DFT-r2SCAN run on LiSr2Fe2N3 (lithium strontium iron nitride) [No. 15], (010) facet, 2 Sr termination above N, from the bulk band edges finished: electron affinity = 1.2 eV
DFT-HSE06 run on AgCrHfS4 (silver chromium hafnium sulfide) [No. 74], (001) facet, Ag termination above Cr2S4, from the bulk band edges finished: electron affinity = 4.4 eV
DFT-r2SCAN run on (210)-oriented ordered inverse spinel magnesium indium oxide surface [No. 91], half a layer of Mg2O4 termination above MgIn3O4, from the bulk band edges finished: electron affinity = 4.6 eV
r2SCAN+rVV10 run on (11-3)-oriented KHgSbS3 surface [No. 15], half a layer of K termination above S, from the bulk band edges finished: electron affinity = 3.0 eV